W₄S₃O₅, neutral oxygen vacancy (VO) (site 3 of 4) in a sheet, supercell size: 36 atoms by LDA (remark: doubtful) => conduction band minimum below the vacuum level 4.58 eV
YPb₂TaO₆(010) (Amm2, #38), 6.2 Å thin film by PBE => conduction band minimum below the vacuum level 2.18 eV